First-principles data

Calculations on an O atom (neighbours Ga at 1.83 Å (which has 4 O), Ga at 1.88 Å (4 O), In at 2.18 Å (6 O); 2.45 Å from the defect) at interstitial H (charge -1; as H on metal; nearest metals Ga at 1.5 Å, Ga at 2.6 Å, Ga at 2.9 Å, In at 2.9 Å and Ga at 3.0 Å) in amorphous In-Ga oxide (In:Ga = 1:1) with r²SCAN (remark: not checked against measurements; a learned potential made the glass; usually not the lowest form at this charge; includes a lasting rearrangement of the glass; without the cell's charged background, about 0.2 eV higher per unit of positive charge; with the core hole its sign may differ) yield an initial-state ΔBE(O 1s) vs. the O mean in the defect-free film of -0.54 eV and a ΔE_B(O 1s, initial state) with respect to the same site in the defect-free cell of -0.74 eV.